First-principles data

| formula | system | functional | remark | result |
|---|---|---|---|---|
| methyl-terminated amorphous SiO<sub>2</sub> with residual OH (2.8 Si-CH<sub>3</sub> and 1.4 OH per nm²), a model of SiOCH | reaction [C4H11O3Si]* + Ru(tmm)(CO)3 → [C4H11O3Si]Ru(tmm)(CO)2* + CO (Ru(tmm)(CO)3 = tricarbonyl(trimethylenemethane)ruthenium) at a full inhibitor layer of butyltrihydroxysilane (bound by Si(nBu)(OH)3 → SiC4H11O3* + H*; 2.8 per nm²), lateral cell area: 1.45 nm² | ωB97M-V//r2SCAN+rVV10 | not checked against measurements; one patch of a glass that a learned potential made; the slab may have a lower form | reaction energy (from the separated reactants to the adsorbed products) 0.53 eV; reaction energy (from the separated reactants to the separated products) 0.67 eV |
| SiIOH(ads) → OH(ads) + SiI(ads) on Si-terminated t-WSi<sub>2</sub>(112) | - | RPBE//rev-vdW-DF2 | not checked against measurements | reaction energy (each species adsorbed separately) -0.37 eV |
| C<sub>2</sub>H<sub>2</sub> dissociation (C<sub>2</sub>H<sub>2</sub>* → 2 CH*) on the Si termination of IrSi(011) (b < a < c setting) | - | RPBE//rev-vdW-DF2 | not checked against measurements | reaction energy (each species adsorbed separately) 1.53 eV |
| RuH<sub>2</sub>(PF<sub>3</sub>)(ads) → RuH<sub>2</sub>(ads) + PF<sub>3</sub>(ads) on RuAl(100) with Al termination | - | rev-vdW-DF2 | this method puts whole depositions too far uphill; an adsorbate has partly split | reaction energy (each species adsorbed separately) 0.27 eV |